Calculated properties

| Compound | Case | Functional | Remark | Result |
|---|---|---|---|---|
| reaction Mo(PhEt)2* → Mo(cyclo[C(CHCH3)CHCHCHCHCH])(PhEt)* + H* on Mo(110) precovered with 4.6 NH per nm² | 1.75 nm² cell, PhEt: ethylbenzene | harmonic transition-state theory on RPBE//rev-vdW-DF2 | any barrier to entering the layer is left out; may be too fast, as any rise to the separated fragments isn't counted | log10 of the probability of reaction per impinging gas molecule at 300 °C, provided the layer does not block it -17.8 |
| the reaction cyclo[CH(SiH3)CHCHCHCH]* → (Cp)* + SiH3* on Si-terminated C54-TiSi2(111) | - | harmonic transition-state theory on RPBE//rev-vdW-DF2 | - | log10 γ at 300 °C, γ = reaction probability per gas-surface collision -12.7 |